First-principles data

Formula	Space group	Functional	Result
monoclinic Na2NiO4Zn	P2/c	r²SCANh	calculated band gap 2.14 eV
monoclinic KO4PtV	C2/m	r²SCAN+rVV10	volume 16.0 Å³/atom
cubic CaNi4Sr (111) surface	F-43m	r2SCAN	surface energy 0.92 J/m2
monoclinic Ge4IrPt3 (10-3) surface	P21/m	r2SCAN	work function 4.97 eV